Calculated properties

Compound	System	Functional	Remark	Si–H interatomic distance, q = 0 [Å]	ω_e of the Si-H stretch, charge state 0 [cm-1]	Anharmonic silicon-hydrogen stretching wavenumber, charge 0 [cm-1]	Si-D stretch frequency in the harmonic approximation, charge state 0 [cm-1]	Anharmonic Si-D LVM wavenumber, q = 0 [cm-1]
O vacancy with added H and OH near the interface of nitrided SiO2 on the polar faces of 4H-SiC	nitrided a-SiO2 on 4H-SiC(0001), Si face, interface 1, 0.9 Å into the SiO2	DFT (r2SCAN)	one site in one model; this method missed its lab check	1.462	2335	2274	1680	1648